{"compound": "ScZr4Ru5", "space_group": "P4/mmm", "method": "vdW-DF-cx", "density of states N(E) averaged over approximately EF ± 0.2 eV [states/eV per atom]": 0.289}
{"compound": "Sn7Ge2Si5", "space_group": "R3m", "method": "PBEsol", "density of states N(E) averaged over approximately EF ± 0.4 eV [states/eV per atom]": 0.114}
{"compound": "VRu3Si2", "space_group": "P4/mmm", "system": "(110) slab, thickness t = 8.2 Å", "method": "rMS-RPBEl", "density of states N(E) averaged over approximately EF ± 0.2 eV [states/eV per atom]": 0.442, "spin polarisation in the vicinity of the Fermi level [%]": 19.29}
{"compound": "CuNiO2", "space_group": "C2/m", "method": "r2SCAN", "density of states N(E) averaged over approximately EF ± 0.4 eV [states/eV per atom]": 0.423, "spin polarisation in the vicinity of the Fermi level [%]": 93.96, "largest local spin magnetic moment μ_spin [μB]": 1.078}
{"compound": "hexagonal close-packed tin", "system": "(0001) slab, thickness t = 16.0 Å", "method": "PET-MAD-S 1.6 (machine-learned potential)", "surface energy γ [J/m^2]": 0.3, "measured": "Sn (I41/amd): mean surface energy 0.68 J/m² (polycrystal)"}
{"compound": "delta-Pd2Al3", "system": "Ag_Pd center, 3.57% Ag-doped", "method": "r2SCAN+rVV10", "density of states N(E) averaged over approximately EF ± 0.4 eV [states/eV per atom]": 0.216}
{"compound": "BeCd3Te4", "space_group": "P-43m", "method": "r2SCAN", "E_f [eV atom⁻¹]": -0.5}
{"compound": "FeSi (iron monosilicide)", "space_group": "Pm-3m", "system": "Ni_Fe center, 1 of 16 replaced", "method": "PBEsol", "substitutional energy [eV]": 1.0}
{"compound": "ZrOTe", "space_group": "Cmc21", "method": "r2SCAN+D3(BJ)", "density of states N(E) averaged over approximately EF ± 0.4 eV [states/eV per atom]": 0.220}
{"compound": "MgNi6As4", "space_group": "P-6m2", "method": "r2SCAN-L", "density of states N(E) averaged over approximately EF ± 0.4 eV [states/eV per atom]": 0.569}
{"compound": "Ti2PBi", "space_group": "P63/mmc", "system": "(11-20) slab, thickness t = 9.1 Å", "method": "HSE06", "remark": "doubtful: it includes the strain energy of another functional's geometry", "surface energy γ [J/m^2]": 1.5}
{"compound": "InAlPSb", "space_group": "P3m1", "system": "(11-20) slab, thickness t = 8.5 Å", "method": "PBEsol+D3(BJ)", "VBM depth below vacuum [eV]": 4.9}
{"compound": "Zr5Pb3O", "space_group": "P63/mcm", "system": "neutral Va_Pb center, 36 atoms/cell", "method": "r2SCAN-L", "density of states N(E) averaged over approximately EF ± 0.4 eV [states/eV per atom]": 0.628}
{"compound": "HfNbWC3", "space_group": "P3m1", "system": "(11-20) surface, 9.5 Å film", "method": "r2SCAN", "density of states N(E) averaged over approximately EF ± 0.2 eV [states/eV per atom]": 0.335}
{"compound": "CsNa2TaSe4", "space_group": "I-42m", "method": "mTASK", "mh* (harmonic average over directions) [m0]": 1.884}
{"compound": "Rh2InSn", "space_group": "I4/mmm", "system": "(100) surface, 4.4 Å film", "method": "rev-vdW-DF2", "remark": "doubtful: it includes the strain energy of another functional's geometry", "surface energy γ [J/m^2]": 1.3}
{"compound": "Ti2CrCo", "space_group": "Fm-3m", "system": "(110) slab, thickness t = 8.4 Å", "method": "PBEsol", "surface energy γ [J/m^2]": 2.6}
{"compound": "Pd2CuSn", "space_group": "P4/mmm", "system": "neutral Va_Cu center, 32 atoms per supercell, pure elements as reference", "method": "PBEsol", "E_f [eV]": 0.5}
{"compound": "LiH3N3C3O3Cl", "space_group": "R3m", "system": "Se_Cl center, 1 of 4 replaced", "method": "r2SCAN", "total spin magnetic moment of the cell [μB]": 1, "largest local spin magnetic moment μ_spin [μB]": 0.435}
{"compound": "CoAg4Al3", "space_group": "R3m", "system": "neutral Va_Ag center (site 4 of 4), 32 atoms/cell", "method": "r2SCAN", "density of states N(E) averaged over approximately EF ± 0.4 eV [states/eV per atom]": 0.377, "spin polarisation in the vicinity of the Fermi level [%]": -17.49, "total spin magnetic moment of the cell [μB]": 3.846, "largest local spin magnetic moment μ_spin [μB]": 1.066}
{"compound": "BaCaPt", "space_group": "P4/nmm", "system": "(100) slab, thickness t = 7.1 Å", "method": "r2SCAN", "density of states N(E) averaged over approximately EF ± 0.2 eV [states/eV per atom]": 0.329}
{"compound": "Si2SSe3", "space_group": "Cm", "method": "PET-OMat-S+D3(BJ) (machine-learned potential)", "E_f [eV atom⁻¹]": -0.5}
{"compound": "La2Rh3GaSi4", "space_group": "P-4m2", "system": "neutral Va_Si center (site 3 of 3), 30 atoms/cell", "method": "PBEsol", "density of states N(E) averaged over approximately EF ± 0.4 eV [states/eV per atom]": 0.601}
{"compound": "CaCuO2", "space_group": "P4/mmm", "method": "r2SCAN", "lattice parameter a [angstrom]": 3.843, "c-axis length [angstrom]": 3.172, "theoretical density [g cm⁻³]": 4.807, "average nearest-neighbor distance ⟨dNN⟩ [angstrom]": 2.064, "Ca–neighbour distance averaged over the 8 closest atoms [angstrom]": 2.492, "measured": "a = 3.85, c = 3.16 Å (tetragonal)"}